Crystal  Method  Remark  Result
cubic ZnS(110) deposited on LuTaO4(010)  r2SCAN+rVV10  -  ideal work of separation (W_sep) 0.50 J/m^2; shortest interatomic distance across the interface 2.10 Å; interface dipole potential 0.47 eV
In0.1875Ga0.8125As0.4375P0.5625/Ga0.8125Al0.1875As heterostructure, (110) orientation, at the in-plane lattice constant of GaAs  HSE06 + spin-orbit coupling  -  conduction-band offset (Ga0.8125Al0.1875As minus In0.1875Ga0.8125As0.4375P0.5625) 0.054 eV; valence-band offset (In0.1875Ga0.8125As0.4375P0.5625 minus Ga0.8125Al0.1875As) -0.125 eV; calculated bandgap of In0.1875Ga0.8125As0.4375P0.5625 1.606 eV; calculated bandgap of Ga0.8125Al0.1875As 1.534 eV
interface between a-Al0.5Si0.5O1.07N0.46 and GaN  r2SCAN with hybrid band edges  a learned potential made the glass  valence band offset (barrier for holes from GaN into Al0.5Si0.5O1.07N0.46) 0.423 eV
P-4m2 Ga2AsP(112) [zincblende (110)] on P-4m2 AlGaAs2(100) [zincblende (110)], fit 4  r2SCAN+rVV10 with HSE06 band edges  not checked against measurements  valence-band offset (Ga2AsP minus AlGaAs2) 0.08 eV; conduction-band offset (Ga2AsP minus AlGaAs2) 0.09 eV